Simulation summary

* La-Cu-Al compound LaCu9Al4 (I4/mcm): DFT (r2SCAN) average partial charge on lanthanum by Bader partitioning 1.56 e, average partial charge on copper by Bader partitioning -0.80 e, average partial charge on aluminum by Bader partitioning 1.42 e
* europium chloride EuCl3 (P21/m): r2SCAN+rVV10 average partial charge on europium by Bader partitioning 1.99 e, average partial charge on chlorine by Bader partitioning -0.66 e
* platinum indium sulfide PtIn10S10 (Pbam): r2SCAN+rVV10 average partial charge on platinum by Bader partitioning -1.29 e, average partial charge on indium by Bader partitioning 1.10 e, average partial charge on sulfur by Bader partitioning -0.97 e
* Hf-Zr-Pd-Zn compound HfZrPd4Zn2 (P4/mmm): DFT (r2SCAN) average partial charge on hafnium by Bader partitioning 1.81 e, average partial charge on zirconium by Bader partitioning 1.76 e, average partial charge on palladium by Bader partitioning -0.99 e, average partial charge on zinc by Bader partitioning 0.20 e